formula	space group	system	method	result
YAg3S3	R-3	electrons	r²SCAN + spin-orbit coupling	highest power factor over relaxation time (300 K) 11 ×10¹⁰ W/(m K² s); highest power factor over relaxation time (600 K) 22 ×10¹⁰ W/(m K² s); highest power factor over relaxation time (900 K) 31 ×10¹⁰ W/(m K² s)
NiAs-type MgTe	P63/mmc	conduction electrons	HSE06 + spin-orbit coupling	highest power factor over relaxation time (300 K) 4.5 ×10¹⁰ W/(m K² s); highest power factor over relaxation time (600 K) 13 ×10¹⁰ W/(m K² s); highest power factor over relaxation time (900 K) 23 ×10¹⁰ W/(m K² s)
CaP7	P21/c	valence-band holes	HSE06 + spin-orbit coupling	highest power factor over relaxation time (300 K) 9.0 ×10¹⁰ W/(m K² s); highest power factor over relaxation time (600 K) 19 ×10¹⁰ W/(m K² s); highest power factor over relaxation time (900 K) 25 ×10¹⁰ W/(m K² s)
BaCaZnP2	Cmc21	conduction electrons	HSE06 + spin-orbit coupling	highest power factor over relaxation time (with a coefficient of at least 100 microvolt per K, 600 K) 10 ×10¹⁰ W/(m K² s); highest power factor over relaxation time (with a coefficient of at least 100 microvolt per K, 900 K) 20 ×10¹⁰ W/(m K² s)